We ran DFT (PBEsol) on AlC$_{2}$Nb$_{4}$Ru (P$\bar{3}$m1, trigonal) (+6.75% shear, axes [0001] and [11$\bar{2}$0]) and found that its density of states within about 0.4 eV of the Fermi energy is 0.466 states/eV per atom.
When Li$_{8}$O$_{6}$Ta (R$\bar{3}$, rhombohedral) is calculated with WC (remark: doubtful), the density of states within about 0.4 eV of the Fermi energy is 0.285 states/eV per atom.
When AlC$_{4}$SiTi$_{6}$ (P$\bar{6}$m2, hexagonal) (uniaxial strain ε = +1% along [1$\bar{1}$00]) is calculated with DFT (PBE), the density of states within about 0.4 eV of the Fermi energy is 0.324 states/eV per atom, the E$_{strain}$ is 1.167 meV/atom and the σ (uniaxial, tension positive) is 3.156 GPa.
We ran DFT (PBEsol) on Zn3Al2Ge3N8 (Cmm2) (at 5 GPa) (remark: doubtful) and found that its density of states within about 0.4 eV of the Fermi energy is 0.024 states/eV per atom.
We ran GFN1-xTB (tight binding) on NbWMo2Se8 (P3m1) and found that its density of states within about 0.4 eV of the Fermi energy is 0.286 states/eV per atom.
When NiSi$_{2}$Ta (Pmm2, orthorhombic) is calculated with SCAN, the density of states within about 0.4 eV of the Fermi energy is 0.385 states/eV per atom.
When HgInPt (P3m1, trigonal) (P3m1 atomic arrangement with 33% mixed pairs) is calculated with LAK, the density of states within about 0.4 eV of the Fermi energy is 0.349 states/eV per atom.
We ran DFT (PBEsol) on B$_{2}$Fe$_{3}$Ni (Cmcm, orthorhombic) ((001) in-plane biaxial strain of +2%, no out-of-plane cell relaxation) and found that its density of states within about 0.4 eV of the Fermi energy is 0.798 states/eV per atom, its spin polarization near the Fermi level is -18.57 %, its maximum site-projected spin moment is 1.937 μB, its E$_{strain}$ is 12.70 meV/atom and its mean in-plane stress σ$_{∥}$ (positive = tensile) is 11.29 GPa.
When Co$_{3}$FeS$_{8}$ (R$\bar{3}$, rhombohedral) is calculated with PW91, the density of states within about 0.4 eV of the Fermi energy is 0.433 states/eV per atom, the spin polarization near the Fermi level is 60.31 % and the maximum site-projected spin moment is 0.840 μB.
We ran DFT (PBE) on Li$_{13}$Sn$_{5}$ (P$\bar{3}$m1, trigonal) (uniaxial strain ε = -0.8% along [1$\bar{1}$00]) and found that its density of states within about 0.4 eV of the Fermi energy is 0.183 states/eV per atom.
We ran r2SCAN meta-GGA on ordered Co$_{2}$Si$_{0.25}$Ge$_{0.75}$ (P$\bar{6}$m2, hexagonal) (pressurized to 2.5 GPa) and found that its density of states within about 0.4 eV of the Fermi energy is 0.974 states/eV per atom.
When ordered W$_{0.75}$Mo$_{0.25}$Si$_{2}$ (C2/m, monoclinic) (uniaxial strain ε = -1.5% along [010]) is calculated with DFT (PBE), the density of states within about 0.4 eV of the Fermi energy is 0.134 states/eV per atom.
We ran SCAN on B$_{4}$WZr (P$\bar{6}$m2, hexagonal) and found that its density of states within about 0.4 eV of the Fermi energy is 0.177 states/eV per atom.
We ran revPBE on In$_{2}$Pt$_{3}$ (P6$_{3}$/mmc, hexagonal) (uniaxial strain ε = -2.25% along [0001]) and found that its density of states within about 0.4 eV of the Fermi energy is 0.199 states/eV per atom.
We ran DFT (PBE) on PtNi3Si4 (Pmc21) (-1.5% biaxial strain in the (001) plane) and found that its density of states within about 0.4 eV of the Fermi energy is 0.282 states/eV per atom and its mean in-plane stress σ$_{∥}$ (positive = tensile) is -4.199 GPa.
We ran LAK on Ta5Pt3Si8 (Pm) and found that its density of states within about 0.4 eV of the Fermi energy is 0.341 states/eV per atom.